Compound & Case & Method & Remark & Result \\
\hline
reaction HfI4(g) + SiH3N(CH3)2(g) → Hf(N(CH3)2)I3(g) + SiH3I(g) (ligand exchange) & - & ωB97X-D3(BJ) & - & r(Hf–N) for the bond formed in the first product 1.97 Å; Mayer bond order of the first product's new hafnium–nitrogen bond 1.24; Hirshfeld stockholder charge on the first product's hafnium atom 0.48 e; new Si–I bond length in the second product 2.42 Å; Mayer bond order (MBO) of the newly formed Si–I bond in the second product 1.14; Hirshfeld charge of the silicon atom in the second product 0.28 e \\
gas-phase reaction HfCp2Cl2 + Si(NH2)4 → Hf(NHSi(NH2)3)CpCl2 + CpH & second reactant: a molecular model of an amino group; surface modeled: silicon nitride & ωB97X-D3(BJ) & the new group bends back onto the metal, which a surface may not allow & r(Hf–N) for the bond formed in the first product 2.07 Å; Mayer bond order of the first product's new hafnium–nitrogen bond 1.00; Hirshfeld stockholder charge on the first product's hafnium atom 0.57 e \\
gaseous Hf(NH2)2⁺ & doublet, cation of: diamidohafnium & ωB97X-D3(BJ) & - & central atom–ligand distance d(Hf–N) 1.955 Å; N-Hf-N bond angle 110 ° \\
intermediate of the gas-phase reaction Hf(N(CH3)2)4 + cyclo[NHSiH2NHSiH2] → Hf(NHSiH2NHSiH2N(CH3)2)(N(CH3)2)3 & singlet, with both the old and the new bonds; second reactant: a molecular model of a silazane ring of two Si; surface modeled: silicon nitride & ωB97X-D3(BJ) & - & r_Hf–N (bond cleaved in the reaction) 2.30 Å; hafnium-nitrogen bond order from Mayer analysis for the bond that the reaction breaks 0.46; r_Si–N (bond cleaved in the reaction) 1.81 Å; silicon-nitrogen bond order from Mayer analysis for the bond that the reaction breaks 0.85; Hf-N internuclear distance for the bond formed in going from reactants to products 2.42 Å; Mayer bond order of the Hf–N bond formed in the reaction 0.35 \\
the first transition state in the aqueous cleavage of the Hf-N bond of Hf(OH)3-NH2 (a cluster model of the oxidised surface of a nitride of Hf) by HF & 3 further explicit waters, etchant at 1 mol/L, a path on which the metal first binds the new group; at this point: Hf-F forms & B3LYP-D4/C-PCM & - & Hf–N(leaving group) distance 2.364 Å; absolute value of the imaginary frequency 119 cm^-1; forming Hf–F bond distance 2.859 Å; attack angle relative to the bond to the leaving group 64 ° \\
gaseous Hf(NMe2) & name: (dimethylamido)hafnium & ωB97X-D3(BJ) & - & Hf–N interatomic distance 1.987 Å \\
gaseous Hf(NEtMe)3⁻ & singlet, anion of: tris(ethylmethylamido)hafnium & ωB97X-D3(BJ) & more diffuse functions might bind the anion more & central atom–ligand distance d(Hf–N) 2.075 Å; smallest ∠(N–Hf–N) 112 °; largest nitrogen–hafnium–nitrogen bond angle 126 ° \\
gaseous Hf(hmds)(OMe)3 & hmds: bis(trimethylsilyl)amido & PBE0-D3(BJ) & - & Hf-N bond distance, center to ligand 2.065 Å; Hf-O bond distance, center to ligand 1.916 Å; IAO atomic charge at the Hf center 1.53 e; Bader charge of the central Hf atom 2.64 e \\
gaseous Hf(NMe2)(OMe)⁺ & doublet, cation of: (dimethylamido)(methoxo)hafnium & ωB97X-D3(BJ) & - & Hf–N interatomic distance 1.953 Å; Hf–O interatomic distance 1.842 Å; N–Hf–O angle 108 ° \\
the reactant complex of the gas-phase reaction Hf(N(CH3)2)4 + cyclo[NHSiH2NHSiH2] → Hf(NHSiH2NHSiH2N(CH3)2)(N(CH3)2)3 & singlet; second reactant: a molecular model of a silazane ring of two Si; surface modeled: silicon nitride & ωB97X-D3(BJ) & - & r_Hf–N (bond cleaved in the reaction) 2.33 Å; hafnium-nitrogen bond order from Mayer analysis for the bond that the reaction breaks 0.40; r_Si–N (bond cleaved in the reaction) 1.73 Å; silicon-nitrogen bond order from Mayer analysis for the bond that the reaction breaks 1.15; Hf-N internuclear distance for the bond formed in going from reactants to products 4.18 Å; Mayer bond order of the Hf–N bond formed in the reaction 0.00 \\
gaseous Hf(NH2)4 & - & PBE0-D3(BJ) & - & Hf-N bond distance, center to ligand 2.033 Å; IAO atomic charge at the Hf center 1.49 e; Bader charge of the central Hf atom 2.53 e \\
gas-phase reaction Hf(N(CH3)2)4 + cyclo[NHSiH2NHSiH2] → Hf(NHSiH2NHSiH2N(CH3)2)(N(CH3)2)3 & second reactant: a molecular model of a silazane ring of two Si; surface modeled: silicon nitride & ωB97X-D3(BJ) & - & distance between the Hf and N atoms of the reacting bond in the first reactant 2.05 Å; Hf–N Mayer bond order in the first reactant (reacting bond) 1.04; q_Hirshfeld(Hf) in the first reactant 0.70 e \\
gas-phase reaction Hf(CH3)2Cp2 + SiH3NHSiH3 → Hf(N(SiH3)2)(CH3)2Cp + CpH & second reactant: a molecular model of an imide bridge; surface modeled: silicon nitride & ωB97X-D3(BJ) & - & r(Hf–N) for the bond formed in the first product 2.06 Å; Mayer bond order of the first product's new hafnium–nitrogen bond 0.87; Hirshfeld stockholder charge on the first product's hafnium atom 0.65 e; new H–C bond length in the second product 1.11 Å; Mayer bond order (MBO) of the newly formed H–C bond in the second product 0.92 \\
third transition state in the aqueous cleavage of the Hf-N bond of Hf(OH)3-NH2 (a cluster model of the oxidised surface of a nitride of Hf) by H2O2 (keeping its O-O bond) & 3 further explicit waters, etchant at 1 mol/L, a path on which the metal first binds the new group; at this point: Hf-O forms and 2 H transfers & B3LYP-D4/C-PCM & - & Hf–N(leaving group) distance 2.394 Å; absolute value of the imaginary frequency 1184 cm^-1; forming Hf–O bond distance 2.174 Å; attack angle relative to the bond to the leaving group 80 ° \\